compound & space group & theory & result \\
\hline
Hg3Se2Cl2 & I213 & r2SCAN+rVV10 & ΔH$_f$ -0.59 eV atom⁻¹ \\
cadmium tin selenide Cd$_2$SnSe$_3$ & R3m, rhombohedral & r²SCAN & electron effective mass 0.21 mₑ \\